Formula  System  Method  Remark  Binding energy against dissociation into 3 free H atoms (positive = bound), with charge 0 conserved [eV]  Binding energy (positive if bound) relative to 3 free H atoms (Fermi level at the VBM of bixbyite In2O3) [eV]  Binding energy (positive if bound) relative to 3 free H atoms (Fermi level at mid-gap of bixbyite In2O3) [eV]  Binding energy (positive if bound) relative to 3 free H atoms (Fermi level at the CBM of bixbyite In2O3) [eV]
complex of one indium vacancy and 3 additional hydrogen atoms near the boundary between an amorphous Al2O3 film and bixbyite-phase In2O3(001)  site in bixbyite In2O3, depth 3.7 Å, origin at interface 1  r2SCAN  one site in one model; not checked against measurements  15.02  15.02  15.02  13.15